Ca3Pd2Au7 (space group C2/m), (100) surface, 9.0 Å film | DFT (PBEsol) | density of states N(E) averaged over approximately E_F ± 0.2 eV: 0.350 states/eV per atom
Co₂PtNi (space group I4/mmm, no. 139) | DFT (PBEsol) | density of states N(E) averaged over approximately E_F ± 0.2 eV: 1.089 states/eV per atom | avg. Fermi velocity v_F: 3.080 10⁵ m/s | spin polarization near the Fermi level: -68.19 % | G_Hill: 114.6 GPa | E_VRH: 297.1 GPa | elastic stiffness constant C11: 340.0 GPa
Hf₄ZrS₄Se₆ (space group Cm, no. 8), 2D slab, 1-layer slab | mTASK | calculated band gap: 1.64 eV
SrPtIn (101̄0) surface (space group P6̄2m, no. 189), t_film = 6.6 Å | r2SCAN+SOC (remark: doubtful) | density of states N(E) averaged over approximately E_F ± 0.2 eV: 0.426 states/eV per atom
scheelite yttrium niobate (001) surface, t_film = 8.2 Å | MACE-MPA-0 (machine-learned potential) | surface energy per unit area: 0.73 J m⁻²
NiV₂S₄ (space group C2/m, no. 12) | DFT (PBEsol) | mean atomic volume: 14.0 Å3/atom
Rb₂PdH₂ (space group I4/mmm, no. 139) | DFT-LDA | electron effective mass m*: 0.31 m_e
Ir₂Rh₉Pt (space group P4/mmm, no. 123), neutral hydrogen at an interstitial site (Hᵢ), pure-element reservoirs, 48-atom supercell | r2SCAN meta-GGA | formation energy: 0.31 eV